Calculated properties

With HSE06, we obtain for GaIn3N4 (gallium indium nitride) in R-3m, #166 a theoretical lowest direct band-gap energy E_dir of 1.400 eV. Calculations on Rb2LaScS4 in P-3m1 (on the lattice of Rb2YScS4) with HSE06 yield a theoretical lowest direct band-gap energy E_dir of 3.232 eV. Calculations on PbK2GeBr6 in R3, #146 (pressure: 6 GPa) with DD-RSH-CAM yield a theoretical lowest direct band-gap energy E_dir of 3.921 eV. Calculations on NbPtGa intermetallic in F-43m, #216 ([001] axis strained by +2%, remaining dimensions unchanged) with LDA (VWN) yield a theoretical lowest direct band-gap energy E_dir of 0.365 eV. With GW (G0W0@HSE06), we obtain for LiCuF2 (lithium copper fluoride) in R-3m, #166 a theoretical lowest direct band-gap energy E_dir of 4.996 eV. Calculations on HfTiSn2C4 (hafnium titanium tin carbide) in P3m1, #156 with HSE12s yield a theoretical lowest direct band-gap energy E_dir of 2.105 eV. Calculations on CdHgZn2Te4 (cadmium mercury zinc telluride) in P-42m, #111 with HSE06 yield a theoretical lowest direct band-gap energy E_dir of 1.247 eV. Calculations on Hf2CN4 in P-3m1, #164 (uniaxial strain ∥ [0001]: +1%) with r2SCAN yield a theoretical lowest direct band-gap energy E_dir of 3.144 eV. Calculations on La2O3 (lanthanum oxide) in R-3c, #167 with r2SCAN yield a theoretical lowest direct band-gap energy E_dir of 4.506 eV. As measured, La2O3 (C-form, Ia-3) has an optical gap of 5.6 eV (film, onset of strong absorption, UV absorption edge). With HSE06, we obtain for K3AuO2 (potassium gold oxide) in Ibam, #72 a theoretical lowest direct band-gap energy E_dir of 3.409 eV. With PBE0, we obtain for Mg3ZnO4 in P3m1 (+1.5% biaxial strain in the (0001) plane) a theoretical lowest direct band-gap energy E_dir of 4.520 eV. With HSE06, we obtain for Al5As3Sb2 in R3m, #160 a theoretical lowest direct band-gap energy E_dir of 1.326 eV.